Computed values

compound  symmetry  theory  formation energy per atom [eV atom⁻¹]
triclinic C<sub>12</sub>H<sub>14</sub>ClN<sub>4</sub>O<sub>7</sub>Re  P-1  r²SCAN+rVV10  -0.25
Ca2Ir3Ge5  Ibam  DFT-r2SCAN  -0.63
Hf3Ru4Sb  R-3m  DFT-r2SCAN  -0.69
trigonal CdF<sub>6</sub>Pb  P-31c  DFT-r2SCAN  -2.24
monoclinic C<sub>7</sub>HClKNO<sub>4</sub>  P2<sub>1</sub>/c  r²SCAN+rVV10  -0.57
cubic GaPtZr<sub>6</sub>  Pm-3  DFT-r2SCAN  -0.47
triclinic F<sub>6</sub>InTl<sub>2</sub>V  P-1  r²SCAN+U  -2.43
FeGeAsO  Pmc21  DFT-r2SCAN  -0.36